DFT results

CoGeSe (space group P2_1, no. 4) / r2SCAN / electron occupation of the 4p subshell per selenium atom: 4.3 / normalized first moment of the occupied Se 4p projected density of states about the VBM: -4.13 eV
HfZr2TiO (space group P4/mmm) / r2SCAN / electron occupation of the 5d subshell per hafnium atom: 3.0 / occupied Hf 5d band center relative to the Fermi level: -1.29 eV / electron occupation of the 4d subshell per zirconium atom: 3.1 / occupied Zr 4d band center relative to the Fermi level: -1.67 eV / electron occupation of the 3d subshell per titanium atom: 2.7 / occupied Ti 3d band center relative to the Fermi level: -1.57 eV
beta-copper divanadate / r²SCAN+U / electron occupation of the 3d subshell per copper atom: 9.1 / normalized first moment of the occupied Cu 3d projected density of states about the VBM: -3.09 eV / electron occupation of the 3d subshell per vanadium atom: 2.9 / normalized first moment of the occupied V 3d projected density of states about the VBM: -3.32 eV / electron occupation of the 2p subshell per oxygen atom: 4.9 / normalized first moment of the occupied O 2p projected density of states about the VBM: -2.54 eV
In3NpCl6 (space group P2_1/c, no. 14) / r²SCAN+U / electron occupation of the 3p subshell per chlorine atom: 5.4 / normalized first moment of the occupied Cl 3p projected density of states about the VBM: -3.30 eV
SrMnIn4 (space group Cmcm) / r2SCAN / electron occupation of the 3d subshell per manganese atom: 5.5 / occupied Mn 3d band center relative to the Fermi level: -3.40 eV / electron occupation of the 5s subshell per indium atom: 1.3 / occupied In 5s band center relative to the Fermi level: -5.31 eV / electron occupation of the 5p subshell per indium atom: 2.2 / occupied In 5p band center relative to the Fermi level: -2.74 eV
Cs3NaNp2O9 (space group P-3m1) / r2SCAN / electron occupation of the 2p subshell per oxygen atom: 4.6 / normalized first moment of the occupied O 2p projected density of states about the VBM: -1.87 eV
ScCo4In (space group F-43m, no. 216) / r2SCAN / electron occupation of the 3d subshell per scandium atom: 2.0 / occupied Sc 3d band center relative to the Fermi level: -2.33 eV / electron occupation of the 3d subshell per cobalt atom: 7.8 / occupied Co 3d band center relative to the Fermi level: -2.78 eV / electron occupation of the 5s subshell per indium atom: 1.2 / occupied In 5s band center relative to the Fermi level: -6.85 eV
Gd4PdGa12 (space group Im-3m, no. 229) / r2SCAN / electron occupation of the 5d subshell per gadolinium atom: 2.4 / occupied Gd 5d band center relative to the Fermi level: -2.71 eV / electron occupation of the 4f subshell per gadolinium atom: 7.0 / occupied Gd 4f band center relative to the Fermi level: -5.23 eV / electron occupation of the 4d subshell per palladium atom: 9.2 / occupied Pd 4d band center relative to the Fermi level: -3.79 eV
La2CuSi2 (space group C2/m) / r2SCAN / electron occupation of the 5d subshell per lanthanum atom: 2.2 / occupied La 5d band center relative to the Fermi level: -2.15 eV / electron occupation of the 4f subshell per lanthanum atom: 0.2 / occupied La 4f band center relative to the Fermi level: -1.69 eV / electron occupation of the 3d subshell per copper atom: 9.7 / occupied Cu 3d band center relative to the Fermi level: -3.43 eV
K2CeU2S6 (space group C2/m) / r²SCAN+rVV10 / electron occupation of the 5f subshell per uranium atom: 3.0 / occupied U 5f band center relative to the Fermi level: -0.87 eV / electron occupation of the 3p subshell per sulfur atom: 4.7 / occupied S 3p band center relative to the Fermi level: -3.44 eV
BaPd4P2 (space group Cmmm, no. 65) / r2SCAN / electron occupation of the 5p subshell per barium atom: 6.0 / occupied Ba 5p band center relative to the Fermi level: -13.73 eV / electron occupation of the 4d subshell per palladium atom: 9.3 / occupied Pd 4d band center relative to the Fermi level: -3.23 eV / electron occupation of the 3p subshell per phosphorus atom: 3.8 / occupied P 3p band center relative to the Fermi level: -3.89 eV
YNi4Sn12 (space group Im-3) / r2SCAN / electron occupation of the 5p subshell per tin atom: 2.6 / occupied Sn 5p band center relative to the Fermi level: -3.10 eV
RbPuGeS4 (space group P-1, no. 2) / r²SCAN+rVV10 / electron occupation of the 4p subshell per rubidium atom: 6.0 / normalized first moment of the occupied Rb 4p projected density of states about the VBM: -11.00 eV / electron occupation of the 6d subshell per plutonium atom: 1.9 / electron occupation of the 5f subshell per plutonium atom: 5.3 / normalized first moment of the occupied Pu 5f projected density of states about the VBM: -0.65 eV / electron occupation of the 4s subshell per germanium atom: 1.1
Pb3MgBr8 (space group R-3m, no. 166) / r²SCAN+rVV10 / electron occupation of the 6s subshell per lead atom: 2.0 / normalized first moment of the occupied Pb 6s projected density of states about the VBM: -6.38 eV / electron occupation of the 6p subshell per lead atom: 1.4 / electron occupation of the 4p subshell per bromine atom: 5.5 / normalized first moment of the occupied Br 4p projected density of states about the VBM: -1.75 eV
Sm-type dysprosium / r2SCAN / electron occupation of the 5d subshell per dysprosium atom: 2.1 / occupied Dy 5d band center relative to the Fermi level: -1.06 eV
La2AlGe6 (space group C2/m, no. 12) / r2SCAN / electron occupation of the 4s subshell per germanium atom: 1.3 / occupied Ge 4s band center relative to the Fermi level: -8.78 eV / electron occupation of the 4p subshell per germanium atom: 2.7 / occupied Ge 4p band center relative to the Fermi level: -3.31 eV
Zr3NiRh2Zn3 (space group P-62m, no. 189) / r2SCAN / electron occupation of the 3d subshell per zinc atom: 9.9 / occupied Zn 3d band center relative to the Fermi level: -7.25 eV
LaTiRh (space group P4/nmm, no. 129) / r2SCAN / electron occupation of the 5d subshell per lanthanum atom: 2.4 / occupied La 5d band center relative to the Fermi level: -1.66 eV / electron occupation of the 4f subshell per lanthanum atom: 0.1 / occupied La 4f band center relative to the Fermi level: -1.71 eV / electron occupation of the 3d subshell per titanium atom: 2.8 / occupied Ti 3d band center relative to the Fermi level: -1.89 eV
CuAg4Au4 (space group I4/mmm, no. 139) / r2SCAN / electron occupation of the 3d subshell per copper atom: 9.8 / occupied Cu 3d band center relative to the Fermi level: -2.32 eV / electron occupation of the 4d subshell per silver atom: 9.9 / occupied Ag 4d band center relative to the Fermi level: -4.73 eV / electron occupation of the 5d subshell per gold atom: 9.8 / occupied Au 5d band center relative to the Fermi level: -4.42 eV
Ce2Co7B3 (space group P6/mmm, no. 191) / r2SCAN / electron occupation of the 2p subshell per boron atom: 2.6 / occupied B 2p band center relative to the Fermi level: -4.07 eV
AgMg2AlTe4 (space group I-42m, no. 121) / r²SCAN+rVV10 / electron occupation of the 4d subshell per silver atom: 9.9 / normalized first moment of the occupied Ag 4d projected density of states about the VBM: -3.21 eV / electron occupation of the 3p subshell per aluminum atom: 1.8 / electron occupation of the 5s subshell per tellurium atom: 1.8 / normalized first moment of the occupied Te 5s projected density of states about the VBM: -10.62 eV / electron occupation of the 5p subshell per tellurium atom: 4.9
Sc6CoZn3 (space group P2_1/m, no. 11) / r2SCAN / electron occupation of the 3d subshell per scandium atom: 2.0 / occupied Sc 3d band center relative to the Fermi level: -1.42 eV / electron occupation of the 3d subshell per cobalt atom: 7.8 / occupied Co 3d band center relative to the Fermi level: -2.12 eV / electron occupation of the 3d subshell per zinc atom: 9.9 / occupied Zn 3d band center relative to the Fermi level: -7.19 eV
C14H20N2O (space group P-1) / r²SCAN+rVV10 / electron occupation of the 2p subshell per nitrogen atom: 3.1 / normalized first moment of the occupied N 2p projected density of states about the VBM: -4.74 eV
IrPdAl2 (space group P4/mmm, no. 123) / r2SCAN / electron occupation of the 5d subshell per iridium atom: 8.2 / occupied Ir 5d band center relative to the Fermi level: -3.70 eV / electron occupation of the 4d subshell per palladium atom: 9.4 / occupied Pd 4d band center relative to the Fermi level: -4.46 eV / electron occupation of the 3p subshell per aluminum atom: 2.1 / occupied Al 3p band center relative to the Fermi level: -5.06 eV